HfSnS4 (Cmmm) by GGA-PBEsol -> maximum distance from S to its first-shell neighbors 2.639 Å
HgAl2S4 (Fd-3m) by PBE0@PBE -> theoretical minimum direct band gap 2.962 eV
TiHf2NbO8 (Cmm2) by GGA-PBEsol -> volume per atom 11.7 A^3/atom
CdGeSb2Se5 (P3m1), (0001) plane strained biaxially by +1% by HSE06@PBE (remark: doubtful: the step to a band edge, which was taken from another method's bands, may not hold here) -> theoretical bandgap energy 0.47 eV
MgCd2Zn3O6 (Cm), uniaxially strained by -3% along [001] by MACE-MPA-0 (machine-learned potential) -> strain energy 2.899 meV atom⁻¹, axial stress under uniaxial loading (tensile positive) -2.170 GPa
Ti2GaAl (P4/mmm), +1.5% biaxial strain in the (001) plane by GGA-PBE (remark: without LO-TO splitting) -> highest Γ-point phonon frequency 296 cm⁻¹
Y2In2AlN5 (R-3m), (0001) plane strained biaxially by +3% by GGA-PBE -> electron effective mass m* 0.16 m_0
Sc3Al2BN6 (C2/m) by r²SCAN (remark: doubtful: it includes the strain energy of another functional's geometry) -> formation energy per atom -1.38 eV/atom
NbSe2, sheet by GGA-PBE -> E_vac − EF 4.90 eV
MgSnO2 (P4mm) by r2SCAN+rVV10 -> directionally averaged hole effective mass (harmonic mean) 1.596 m_0
ordered Hf0.5Zr0.5N (P4/mmm), uniaxially strained by -2% along [100] by GGA-PBEsol (remark: without LO-TO splitting) -> highest Γ-point phonon frequency 540 cm⁻¹
ordered Si0.5Sn0.5 (Cm) by GGA-PBEsol -> volume per atom 21.2 A^3/atom
Cr2PBi (P-6m2) by revPBE -> theoretical bandgap energy 0.00 eV
CuGaO2 (Cmc21), at 2.5 gigapascals by GGA-PBEsol (remark: doubtful) -> density of states N(E) averaged over approximately EF ± 0.2 eV 0.110 states/eV per atom
C, ultrathin sheet, in-plane strain: +4.8%, biaxial by GGA-PBE -> theoretical bandgap energy 0.00 eV
Ti2NbVO8 (Cmm2) by GGA-PBE -> lattice parameter along the a axis 6.588 Å, unit-cell parameter b 6.643 Å, length of lattice vector c 5.989 Å, calculated density 4.657 g cm⁻³, average distance from each atom to its closest neighbor 1.950 Å, smallest first-neighbour distance of oxygen 1.929 Å